DFT results

[PBEsol] TiRh intermetallic [P-6m2], (11-20) facet, 7.1 Å thick: average nearest-neighbor distance = 2.579 angstrom, film thickness (nucleus to nucleus) = 5.626 angstrom, shortest interatomic contact = 2.543 angstrom
[revPBE] hafnium tungsten nitride (HfWN2) [P-6m2] (remark: doubtful: it includes the strain energy of another functional's geometry): formation energy = -0.87 eV/atom
[LDA] Mo3PtSSe4Te3 [Pm]: electronic density of states near the Fermi level (within about 0.4 eV) = 0.228 states/eV per atom
[HSE06@PBE] yttrium oxide (Y2O3) [R-3c], neutral hydrogen at an interstitial site, 30-atom supercell: calculated energy gap between occupied and unoccupied states = 2.607 eV, net spin magnetization integrated over the cell = 1 μB, largest atomic spin magnetic moment = 0.169 μB
[PBE+D3(BJ)] ordered Sn0.5Si0.5STe [Pm], 2D sheet, 1L nanosheet: cleaving energy = 0.38 J/m²
[SevenNet-0 (machine-learned potential)] fcc Au (111), 14.2 Å thick: γ_surf = 0.71 J/m²; vs experiment: Au (fcc, Fm-3m): mean surface energy 1.4 J/m² (solid surface tension)
[PBE+D3(BJ)] niobium selenide (NbSe2) [P6_3/mmc], 2D sheet, 2 layers thick: cleaving energy = 0.67 J/m²
[PET-OMat-S (machine-learned potential)] ordered BeSe0.5S0.5 [P-4m2]: volume per atom = 15.9 Å3/atom
[PBE] AlWCN [P3m1], (11-20) surface, 4.7 Å film: electronic density of states near the Fermi level (within about 0.2 eV) = 0.433 states/eV per atom
[PET-OMat-S (machine-learned potential)] iron molybdenum arsenide (FeMoAs2) [Pmn2_1], (100) facet, 6.7 Å thick: γ_surf = 1.32 J/m²
[PBE+D3(BJ)] Sn2Re2AsS7 [Cm], pair arrangement: intermediate: shortest As–As distance = 3.398 angstrom
[PET-MAD-S 1.6 (machine-learned potential)] Sc3In2N5 [Immm] (remark: without LO-TO splitting): highest phonon wavenumber at q = 0 (without LO–TO splitting) = 624 cm^-1
[PBE] TaSbO5 [Amm2], tungsten substitutional on antimony, substituted fraction x = 1/4: unit cell dimension a = 3.883 angstrom, lattice parameter b = 3.901 angstrom, lattice constant c = 13.18 angstrom, average distance from the dopant site to its 6 nearest neighbors = 1.956 angstrom, lattice volume change on a per-atom basis = 0.843 %
[PET-OMat-S (machine-learned potential)] sodium bismuth selenide (NaBiSe2) [R3m], (11-20) facet, 9.8 Å thick: γ_surf = 0.07 J/m²
[r2SCAN] ordered AlP0.6As0.4 [I-4m2], silicon substitutional on aluminum (next to 4 As), substituted fraction x = 1/25: unit cell dimension a = 3.920 angstrom, lattice constant c = 27.74 angstrom, average distance from the dopant site to its 4 nearest neighbors = 2.371 angstrom, lattice volume change on a per-atom basis = -0.637 %
[PET-OMat-S (machine-learned potential)] CrGeTe2 [Pnnm]: formation energy = 0.00 eV/atom